Ga9TeSe5S3 (P3), far pair / BEEF-vdW (remark: doubtful: it includes the strain energy of another functional's geometry) / interaction energy of the pair (negative for attraction): -0.098 eV
SnIn7As5Sb (P1), far pair / HSE06 hybrid DFT (remark: doubtful: it includes the strain energy of another functional's geometry) / interaction energy of the pair (negative for attraction): -0.058 eV
Y3Ta6ON11 (Cm), middle pair / DFT-LDA (remark: doubtful: it includes the strain energy of another functional's geometry) / interaction energy of the pair (negative for attraction): -0.027 eV
Al9Ga13In2N15P9 (P31m), far pair / SevenNet-l3i5 (machine-learned potential) (remark: doubtful: the cells may differ in a second way, such as a distortion that only some of them made, so their differences needn't come from the stated change) / interaction energy of the pair (negative for attraction): -0.152 eV
Ge7SbSi16 (P-3m1), far pair / MS-PBEl (remark: doubtful: it includes the strain energy of another functional's geometry) / interaction energy of the pair (negative for attraction): 0.055 eV
ordered In3Se3.5S0.5 (R-3m), middle pair / r2SCAN+rVV10 (remark: doubtful: it includes the strain energy of another functional's geometry) / interaction energy of the pair (negative for attraction): -0.011 eV
Hf2Ca2Ge2O9Cl (P1), close pair / HSE06 hybrid DFT (remark: doubtful: it includes the strain energy of another functional's geometry) / interaction energy of the pair (negative for attraction): -3.614 eV
Ta4PdIr11 (Amm2), close pair / r2SCAN meta-GGA (remark: doubtful) / interaction energy of the pair (negative for attraction): -0.026 eV